germanium-doped ZrO2, monoclinic P21/c polymorph, 6.25% cation-site doping, +2% biaxial strain relative to the polar phase's (001) plane, lowest-energy orientation for this phase, one Zr30Ge2O64 SQS cell by r2SCAN+rVV10 → average Z*_Born(Ge) 4.44 e, average Z*_Born(Zr) 5.28 e, average Z*_Born(O) -2.61 e
Pca2₁ Hf0.5Zr0.5O2 with 6.25% Ge on the cation sites, (001) film, +2% biaxial strain, one Hf15Zr15Ge2O64 SQS by r2SCAN+rVV10 → average Z*_Born(Ge) 4.42 e, average Z*_Born(Hf) 5.25 e, average Z*_Born(Zr) 5.31 e, average Z*_Born(O) -2.61 e